First-principles data

* SrBi2O4 (C2/m), -2% uniaxial strain along [001]: r²SCAN+D3(BJ) distance from bismuth to the furthest atom in its first coordination sphere 2.279 Å, mean ε_trans 0.328 %
* ScBiO3 (Cc), -3% biaxial strain in the (001) plane: PBEsol distance from bismuth to the furthest atom in its first coordination sphere 2.430 Å, strain perpendicular to the (001) plane 1.968 %
* monoclinic Na2LaBiTeS3 (Pm), -0.5% uniaxial strain along [001]: r2SCAN distance from bismuth to the furthest atom in its first coordination sphere 3.055 Å, mean ε_trans 0.161 %
* monoclinic BaBi2O4 (C2/m), at 6 GPa: r²SCAN+D3(BJ) distance from bismuth to the furthest atom in its first coordination sphere 2.298 Å, volume change -12.54 %